DFT results

1. cubic ordered In0.75Ga0.25Sb (P-43m): r²SCAN+rVV10 G-modulus 25 GPa, tensile modulus 63 GPa
2. rhombohedral NiAg2TeO6 (R3): r²SCAN+U theoretical minimum direct energy gap 0.18 eV
3. trigonal BiMg4CaSrSb3 (P3m1): r2SCAN ΔH_f -0.87 eV atom⁻¹
4. Be2GeO4 (Cmc21): r2SCAN D_calc 4.03 g/cm3, E_coh 5.62 eV atom⁻¹; vs lab value: Be2GeO4 (R-3): density = 3.868 g/cm³
5. BaSb2F12 (P-1): r²SCAN+rVV10 mean atomic volume 13.9 A^3/atom
6. orthorhombic Mn6CaSr2O9 (Immm): r²SCAN+U G-modulus 54 GPa, tensile modulus 140 GPa
7. TiMo2Ge (Fm-3m), (311) surface: PBEsol surface formation energy 1.85 J/m²
8. Ni2Cr2Ge2O9 (P-3c1): HSE06 maximum local moment m_max 2.42 μ_B, saturation magnetization 0.00 T, magnetic energy difference ΔE = E_other − E_FM (lowest-energy other order) -48 meV per magnetic atom